Q: What does DD-RSH-CAM give for copper at the carbon position (Cu_C) in silicon carbodiimide nitride (Aea2) (remark: this method missed its lab check)?
A: The highest stable charge state is 1 e.

Task: estimate the r2SCAN with HSE06 band edges result for strontium at the zinc position (Sr_Zn) in dizinc stannate (P4_122) (substitutional on Wyckoff letter c (multiplicity 4), oxygen coordination number 4, mean neighbour distance 1.99 Å).
Answer: highest stable charge state 1 e and lowest stable defect charge state 0.00 e

Task: estimate the DD-RSH-CAM result for germanium at the antimony position (Ge_Sb) in GaAlSb2 (P-4m2) (atomically ordered alloy) (remark: this method missed its lab check).
Answer: highest stable charge state 0.00 e and lowest stable defect charge state -1 e

Q: What does DD-RSH-CAM give for iridium at the yttrium position (Ir_Y) in yttrium aluminum garnet (Y3Al5O12) (remark: a charge may not be stable; the carriers may be the host's own)?
A: The highest stable charge state is 4 e.

Task: estimate the DD-RSH-CAM result for tin at the phosphorus position (Sn_P) in InAl3P4 (P-43m) (atomically ordered alloy) (remark: a charge may not be stable; this method missed its lab check).
Answer: highest stable charge state 2 e

Q: What does HSE06 give for iridium at the aluminum position (Ir_Al) in aluminium antimonide (F-43m)?
A: The highest stable charge state is 1 e and the lowest stable defect charge state is -2 e.

Q: What does HSE06 give for an iron interstitial defect (Fe_i) in Al7BN8 (Cm) (atomically ordered alloy) (remark: a lower state may be missing; this method missed its lab check)?
A: The highest stable charge state is 3 e.

Q: What does HSE06 give for Au on Mg's site in MgAl2O4 spinel (Fd-3m)?
A: The highest stable charge state is 2 e and the lowest stable defect charge state is -1 e.